{"compound": "B20 PtAl", "space_group": "No. 198", "system": "Ga_Al defect, Ga doping level: 6.25%", "method": "PBE", "length of lattice vector a [angstrom]": 4.919, "mean distance between the dopant and its 7 nearest neighbours [angstrom]": 2.652, "lattice volume change on a per-atom basis [%]": 0.157}
{"compound": "lutetia (Lu2O3)", "space_group": "No. 164", "experiment": "Lu2O3 (Ia-3): band gap = 5.5 eV", "method": "PBEsol", "computed energy band gap [eV]": 4.2}